Simulation summary

r2SCAN + spin-orbit coupling predicts that C15H13Cl2N5Zn (space group #15) has a valence-band spin splitting Δv of 0.00 meV, a valence-band spin-splitting constant of 0.00 eV Å, a conduction-band spin splitting Δc of 0.00 meV and a k-linear conduction-band spin-splitting coefficient of 0.00 eV Å.